Within r2SCAN, CuBe [Pm-3m] (under (112)[-1-11] shear, all other stress components relaxed) is found to have an interatomic distance of the Cu-Cu neighbours stretched most by the load at 0% strain in shear of 2.672 angstrom, an interatomic distance of the Cu-Cu neighbours stretched most by the load at 1.4% strain in shear of 2.695 angstrom, an interatomic distance of the Cu-Cu neighbours stretched most by the load at 3.5% strain in shear of 2.731 angstrom, an interatomic distance of the Cu-Cu neighbours stretched most by the load at 7% strain in shear of 2.794 angstrom, an interatomic distance of the Cu-Cu neighbours stretched most by the load at 10.5% strain in shear of 2.858 angstrom and an interatomic distance of the Cu-Cu neighbours stretched most by the load at 12.2% strain in shear of 2.890 angstrom.